First-principles data

r²SCAN+U run on rhombohedral manganese orthotellurate (Mn3TeO6) in No. 148 finished: computed least direct gap = 1.55 eV
DFT-r2SCAN run on hexagonal CaPd5 in No. 191 finished: formation energy = -0.37 eV/atom
DFT-r2SCAN run on orthorhombic Mn3Ga2Al in No. 65, (131) surface finished: work function = 4.58 eV
DFT-r2SCAN run on cubic Sc6Ga2O in No. 225 finished: tensile strain at the peak stress = 28 %, ideal tensile strength along a cube axis = 15.38 GPa
AFQMC on cohesion (with the RPA's size correction) run on tetragonal Ba2Ca2As2O in No. 139 finished: cohesive energy by AFQMC = 4.19 eV per atom, share of the cohesive energy that comes from correlation = 37 %
DFT-r2SCAN run on rhombohedral thallium indium disulfide (TlInS2) in No. 166 finished: computed band gap = 0.97 eV [measured: TlInS2 (C2/c): band gap 2.2 eV (indirect)]
DFT-r2SCAN run on hexagonal CaPt3Al2 in No. 191 finished: magnetic moment = 0.00 μB/atom
DFT-r2SCAN run on orthorhombic NbVP in No. 62 finished: bulk modulus = 227 GPa
DFT-r2SCAN run on triclinic Sr3Sb2O6 in No. 2 finished: density = 5.07 g/cm³, energy above competing phases = 9 meV/atom, cohesive energy = 4.92 eV/atom
DFT-PBEsol run on L21 Co2MnSn, (110) surface finished: surface energy = 2.02 J/m2
DFT-r2SCAN run on cubic Mn4C in No. 221 finished: density = 6.02 g/cm³, energy above competing phases = -29 meV/atom, cohesive energy = 4.18 eV/atom, states at Fermi level = 0.42 per eV per atom
DFT-HSE06 run on monoclinic zinc tungstate finished: computed band gap = 4.41 eV
DFT-r2SCAN run on orthorhombic La12Co5In in No. 71 finished: bulk modulus = 39 GPa
DFT-r2SCAN run on Ti6PtGa in Pm-3, (221) surface finished: surface energy = 2.13 J/m2
DFT-PBEsol run on monoclinic CuBeGaSe3 in No. 8, compare: mixture finished: volume in PBEsol = 19.82 Å³ per atom, formation energy in PBEsol = -0.546 eV per atom
G₀W₀@r²SCAN (with r²SCAN's spin-orbit coupling added) run on perovskite yttrium scandate finished: computed least direct gap by G0W0 with spin-orbit coupling = 7.15 eV, computed excess of the least direct gap over the band gap by G0W0 with spin-orbit coupling = 0.04 eV
an optimally tuned hybrid (PBE-based, with a spin-orbit correction) run on CsLuCdTe3 in Cmcm finished: computed excess of the least direct gap over the band gap, by the optimally tuned hybrid = 0.06 eV
PBEsol+DMFT at 600 K with a fixed double counting, paramagnetic run on orthorhombic V3CP in No. 63 finished: paramagnet's gap by DMFT = 0.0 eV, mass enhancement by DMFT = 1.25, electronic heat capacity coefficient γ by DMFT, per formula unit = 11.6 mJ/(mol K²), largest instantaneous local moment along one axis by DMFT = 1.82 μB, paramagnet's largest lasting local moment along one axis by DMFT = 0.16 μB
DFT-PBEsol run on δ-Ni3Sb, (001) surface, spin-unpolarized finished: surface energy = 1.28 J/m2
DFT-r2SCAN run on CoCrO4 in Cmcm, (010) surface finished: surface energy = 0.58 J/m2
r²SCAN+rVV10 run on Na4P4O12·4H2O in P-1, (01-1) surface finished: ionization potential = 7.56 eV
DFT-r2SCAN run on tetragonal YV2Ga4 in No. 139 finished: density = 6.72 g/cm³, energy above competing phases = -9 meV/atom, cohesive energy = 4.06 eV/atom, states at Fermi level = 0.51 per eV per atom
r²SCAN+rVV10 run on cubic Ca6SnO8 in No. 225, spin-unpolarized finished: volume = 14.2 Å³/atom
diffusion Monte Carlo on cohesion (with LDA's fixed nodes, against r²SCAN+rVV10) run on tetragonal BaAl2Te4 in No. 125 finished: correction by diffusion Monte Carlo to the cohesive energy = -0.05 eV per atom
DFT-r2SCAN run on cubic Sc2O3 in Ia-3, (111) surface finished: ionization potential = 6.37 eV
DFT-r2SCAN run on orthorhombic NiTi2O5 in No. 63 finished: volume = 11.2 Å³/atom
DFT-HSE06 run on monoclinic In5P3S3 in No. 8 finished: computed band gap = 1.81 eV
DFT-r2SCAN run on rhombohedral YHfN2 in No. 166, (10-14) surface finished: work function = 1.61 eV
DFT-r2SCAN run on orthorhombic Cs2PtAs2 in No. 63 finished: volume = 34.5 Å³/atom
DFT-r2SCAN run on orthorhombic YCoGe2 in No. 63 finished: volume = 17.5 Å³/atom
DFT-r2SCAN run on cubic Ni7Pd in No. 225, (111) surface finished: surface energy = 1.93 J/m2
DFT-r2SCAN run on hexagonal YCdTl in No. 186 finished: formation energy = -0.42 eV/atom